DFT results

Task: estimate the HSE06 result for a (10-10) film of SnAs (about 10 Å thick, with Sb for the outermost As).
Answer: calculated band gap 0.00 eV

Q: What does r2SCAN+D3(BJ) give for a 2D sheet of Na2ZrCl6 (space group R-3) (1-layer)?
A: The hole mass (harmonic mean over directions) is 5.913 m_e.

Task: estimate the OFR2 result for P substituting for Te (site 1 of 2) in Sc8Bi3AsTe4 (space group R-3m) (1 in 8).
Answer: density of states within about 0.4 eV of the Fermi level 0.534 states/eV per atom

Task: estimate the EAM (force field) result for FeCo2Al3 (space group P4/mmm).
Answer: volume 13.1 Å³ per atom

Q: What does PBEsol give for Mg2Y3In (space group P-3m1)?
A: The bulk modulus is 52 GPa.

Task: estimate the r2SCAN result for Pb_In (site 4 of 7) in In7P2Sb5 (space group Cm) (site fraction 1/21).
Answer: lattice constant a 7.830 Å, lattice constant b 4.522 Å, lattice constant c 25.98 Å, mean distance from the doped site to its 4 nearest neighbours 2.927 Å and change in volume per atom 0.856 %

Q: What does LDA give for Sb substituting for S in Sc2CS (space group P63/mmc) (1 in 8) (remark: doubtful: it includes the strain energy of another functional's geometry)?
A: The substitution energy is 4.38 eV.

Task: estimate the M05-2X result for V_Cu^{0} in RbCuC2 (space group P42/mmc) (calculated in a cell of 32 atoms) (remark: doubtful).
Answer: calculated widest gap near the Fermi level 3.161 eV

Task: estimate the r2SCAN result for V_Sr^{0} in SrSc2Te4 (space group P21/m) (calculated in a cell of 28 atoms).
Answer: mean outward shift of the defect site's first shell of neighbours -0.211 Å and largest shift of a host atom 0.780 Å

Q: What does r2SCAN give for the (1 0 0) surface plane of Zr2TaSi2 (space group P4/mbm) (film 10.2 angstroms in thickness)?
A: The work function is 3.70 eV.

Q: What does r2SCAN give for the (0 0 1) surface plane of RbAuSeS2 (space group C2/c) (film 13.7 angstroms in thickness)?
A: The mean distance to the nearest neighbour is 2.468 Å, the distance between the film's outermost nuclei is 13.07 Å and the shortest distance between two atoms is 2.234 Å.

Task: estimate the PET-OMat-S (machine-learned potential) result for VMoAs4 (space group Cm).
Answer: shear modulus (Hill average) 82.30 GPa, Young's modulus (Hill average) 200.3 GPa, Poisson's ratio (Hill average) 0.217, longitudinal speed of sound in a polycrystal 5.550 km/s, transverse speed of sound in a polycrystal 3.336 km/s and elastic Debye temperature 429.7 K